First-principles data

HSEsol gives Hf2H4Se3S (Cm) (remark: doubtful: it includes the strain energy of another functional's geometry) a mixing enthalpy with respect to C2/m HfH2Se2 and C2/m HfH2S2 of 0.743 meV per atom.